Q: What does DFT (r2SCAN) give for Ca₂Ag₅Zn₁₂ (No. 166)?
A: The absorption of a small sphere in water (400 to 700 nm) is 17 μm²/μm³ and the absorption of a small sphere in water (700 to 1350 nm) is 2.2 μm²/μm³.

Task: estimate the DFT (r2SCAN) result for SrAg₂Al₂ (No. 129).
Answer: absorption of a small sphere in water (400 to 700 nm) 30 μm²/μm³ and absorption of a small sphere in water (700 to 1350 nm) 4.4 μm²/μm³

Task: estimate the DFT (r2SCAN) result for NiPt₃Zn₄ (No. 139).
Answer: absorption of a small sphere in water (400 to 700 nm) 20 μm²/μm³ and absorption of a small sphere in water (700 to 1350 nm) 5.4 μm²/μm³

Task: estimate the DFT (r2SCAN) result for Cu3Au-type TiZn₃.
Answer: absorption of a small sphere in water (400 to 700 nm) 18 μm²/μm³ and absorption of a small sphere in water (700 to 1350 nm) 6.1 μm²/μm³

Q: What does DFT (r2SCAN) give for Au₆In₂Ga (No. 164)?
A: The absorption of a small sphere in water (400 to 700 nm) is 18 μm²/μm³ and the absorption of a small sphere in water (700 to 1350 nm) is 5.7 μm²/μm³.

Task: estimate the DFT (r2SCAN) result for BaAuIn2Si (I4mm).
Answer: absorption of a small sphere in water (400 to 700 nm) 13 μm²/μm³ and absorption of a small sphere in water (700 to 1350 nm) 6.2 μm²/μm³

Q: What does DFT (r2SCAN) give for HfMn4In (F-43m)?
A: The absorption of a small sphere in water (400 to 700 nm) is 15 μm²/μm³ and the absorption of a small sphere in water (700 to 1350 nm) is 4.4 μm²/μm³.

Task: estimate the DFT (r2SCAN) result for LaPt4In4 (P63/mmc).
Answer: absorption of a small sphere in water (400 to 700 nm) 21 μm²/μm³ and absorption of a small sphere in water (700 to 1350 nm) 5.4 μm²/μm³

Task: estimate the DFT (r2SCAN) result for VAgAl₂ (No. 123).
Answer: absorption of a small sphere in water (400 to 700 nm) 12 μm²/μm³ and absorption of a small sphere in water (700 to 1350 nm) 5.2 μm²/μm³

Task: estimate the DFT (r2SCAN) result for CrIrGa₂ (No. 225).
Answer: absorption of a small sphere in water (400 to 700 nm) 14 μm²/μm³ and absorption of a small sphere in water (700 to 1350 nm) 7.0 μm²/μm³

Task: estimate the DFT (r2SCAN) result for TiPt₅Al (No. 123).
Answer: absorption of a small sphere in water (400 to 700 nm) 7.1 μm²/μm³ and absorption of a small sphere in water (700 to 1350 nm) 2.2 μm²/μm³

Task: estimate the DFT (r2SCAN) result for TaCo₂Rh (No. 123).
Answer: absorption of a small sphere in water (400 to 700 nm) 6.4 μm²/μm³ and absorption of a small sphere in water (700 to 1350 nm) 2.3 μm²/μm³

Q: What does r²SCAN+rVV10 give for PdRhTe₄ (No. 10)?
A: The absorption of a small sphere in water (400 to 700 nm) is 15 μm²/μm³ and the absorption of a small sphere in water (700 to 1350 nm) is 4.2 μm²/μm³.

Task: estimate the DFT (r2SCAN) result for YNi₂Ga₂ (No. 139).
Answer: absorption of a small sphere in water (400 to 700 nm) 26 μm²/μm³ and absorption of a small sphere in water (700 to 1350 nm) 6.0 μm²/μm³

Task: estimate the DFT (r2SCAN) result for CaCuGe3 (P2/m).
Answer: absorption of a small sphere in water (400 to 700 nm) 14 μm²/μm³ and absorption of a small sphere in water (700 to 1350 nm) 5.2 μm²/μm³

Q: What does DFT (r2SCAN) give for Li₂Mg₈Ni (No. 12)?
A: The absorption of a small sphere in water (400 to 700 nm) is 9.6 μm²/μm³ and the absorption of a small sphere in water (700 to 1350 nm) is 3.8 μm²/μm³.

Q: What does DFT (r2SCAN) give for Sc2ZrRu (Immm)?
A: The absorption of a small sphere in water (400 to 700 nm) is 14 μm²/μm³ and the absorption of a small sphere in water (700 to 1350 nm) is 5.1 μm²/μm³.

Q: What does DFT (r2SCAN) give for AlTa₆C₃S₆ (No. 12)?
A: The absorption of a small sphere in water (400 to 700 nm) is 15 μm²/μm³ and the absorption of a small sphere in water (700 to 1350 nm) is 9.1 μm²/μm³.

Task: estimate the DFT (r2SCAN) result for HfTiB3 (Cmcm).
Answer: absorption of a small sphere in water (400 to 700 nm) 14 μm²/μm³ and absorption of a small sphere in water (700 to 1350 nm) 5.3 μm²/μm³

Q: What does DFT (r2SCAN) give for MnPt₆Sn (No. 123)?
A: The absorption of a small sphere in water (400 to 700 nm) is 11 μm²/μm³ and the absorption of a small sphere in water (700 to 1350 nm) is 3.7 μm²/μm³.

Task: estimate the DFT (r2SCAN) result for Mg3ZnSn2 (Ibam).
Answer: absorption of a small sphere in water (400 to 700 nm) 6.2 μm²/μm³ and absorption of a small sphere in water (700 to 1350 nm) 4.5 μm²/μm³

Task: estimate the DFT (r2SCAN) result for ScAu4Zn6 (P-6m2).
Answer: absorption of a small sphere in water (400 to 700 nm) 13 μm²/μm³ and absorption of a small sphere in water (700 to 1350 nm) 2.9 μm²/μm³

Q: What does DFT (r2SCAN) give for Y₂Au₂Pb (No. 136)?
A: The absorption of a small sphere in water (400 to 700 nm) is 18 μm²/μm³ and the absorption of a small sphere in water (700 to 1350 nm) is 3.6 μm²/μm³.

Task: estimate the DFT (r2SCAN) result for BaSrSn₆ (No. 166).
Answer: absorption of a small sphere in water (400 to 700 nm) 12 μm²/μm³ and absorption of a small sphere in water (700 to 1350 nm) 3.7 μm²/μm³

Q: What does DFT (r2SCAN) give for CmCu₂P₂ (No. 164)?
A: The absorption of a small sphere in water (400 to 700 nm) is 16 μm²/μm³ and the absorption of a small sphere in water (700 to 1350 nm) is 12 μm²/μm³.

Task: estimate the DFT (r2SCAN) result for Nb4Ru7Ge6 (Im-3m).
Answer: absorption of a small sphere in water (400 to 700 nm) 8.8 μm²/μm³ and absorption of a small sphere in water (700 to 1350 nm) 2.5 μm²/μm³

Task: estimate the r²SCAN+rVV10 result for PaHSeCl (No. 160).
Answer: absorption of a small sphere in water (400 to 700 nm) 2.1 μm²/μm³ and absorption of a small sphere in water (700 to 1350 nm) 2.4 μm²/μm³

Task: estimate the DFT (r2SCAN) result for LaCu₂ (No. 191).
Answer: absorption of a small sphere in water (400 to 700 nm) 27 μm²/μm³ and absorption of a small sphere in water (700 to 1350 nm) 3.0 μm²/μm³

Q: What does DFT (r2SCAN) give for LaY₂PdPt₂Sn₃ (No. 38)?
A: The absorption of a small sphere in water (400 to 700 nm) is 14 μm²/μm³ and the absorption of a small sphere in water (700 to 1350 nm) is 4.0 μm²/μm³.

Q: What does DFT (r2SCAN) give for La₅In₄Ge (No. 123)?
A: The absorption of a small sphere in water (400 to 700 nm) is 17 μm²/μm³ and the absorption of a small sphere in water (700 to 1350 nm) is 4.4 μm²/μm³.

Task: estimate the DFT (r2SCAN) result for Sr₁₂Ag₆Al (No. 204).
Answer: absorption of a small sphere in water (400 to 700 nm) 39 μm²/μm³ and absorption of a small sphere in water (700 to 1350 nm) 8.2 μm²/μm³

Task: estimate the DFT (r2SCAN) result for IrPt2Ge4 (C2/m).
Answer: absorption of a small sphere in water (400 to 700 nm) 13 μm²/μm³ and absorption of a small sphere in water (700 to 1350 nm) 3.9 μm²/μm³